Calculated properties

Task: estimate the ωB97M-V/SMD//B3LYP-D4 result for the aqueous cleavage of the Si-O bond of Si(OH)3-OSi(OH)F2 (a cluster model of SiO2) by water (helped by H3PO4) (3 further explicit waters, etchant at 1 mol/L, associative path) (remark: this method missed its lab check).
Answer: G_rel of the reactant complex (RC) at 25 °C, with the infinitely separated reactants set to zero -1.6 kJ/mol, ΔG for forming the first intermediate, an adduct, from the separate reactants at 25 °C 38.3 kJ/mol, G(INT2, adduct) − G(separated reactants) at 25 °C 74.5 kJ/mol and G(product complex) − G(separated reactants) at 25 °C 15.9 kJ/mol

Task: estimate the r²SCAN-D4/SMD//B3LYP-D4 result for the aqueous oxidation of the Si-Si bond of SiH3-SiH3 (a cluster model of silicon) by H2O2 (3 further explicit waters, etchant at 1 mol/L, multistep oxidation) (remark: this method missed its lab check).
Answer: G_rel of the reactant complex (RC) at 25 °C, with the infinitely separated reactants set to zero 27.0 kJ/mol, G(TS1) − ΣG(isolated reactants) at 25 °C (Si–O bond formation and 2 H transfers) 86.6 kJ/mol, ΔG(separated reactants → intermediate adduct) at 25 °C 87.5 kJ/mol, second transition-state free energy at 25 °C for silicon–oxygen bond formation with hydrogen transfer and cleavage of the Si–Si and O–O bonds, referenced to infinitely separated reactants 89.6 kJ/mol and G(product complex) − G(separated reactants) at 25 °C -463.0 kJ/mol